First-principles data

compound, space group, system, theory, remark, result
α-Al2O3, R-3c, "Hf on Al's site next to N on O's site, charge -1, spin 1/2, about C1 symmetry, nucleus: O with 3 Al at 1.79 to 1.99 Å and 1 Hf at 2.08 Å, 2.08 Å from the atom with the most spin", r²SCAN on HSE06 geometries, "the sign means little, as η is near 1", nuclear quadrupole coupling constant of ¹⁷O -2.39 MHz
monoclinic HfO₂, "P2₁/c, monoclinic", "nearest-neighbor Ti_Hf–N_O pair, charge +2, spin 1/2, on the O site with 3 Hf at a mean 2.08 Å, about C1 symmetry, nucleus: O with 1 N at 1.37 Å, 2 Hf at 2.23 to 2.26 Å and 1 Ti at 2.26 Å, 1.37 Å from the atom with the most spin", r²SCAN on HSE06 geometries, -, nuclear quadrupole coupling constant of ¹⁷O -11.3 MHz; Voronoi spin population of the atom 0.115 electrons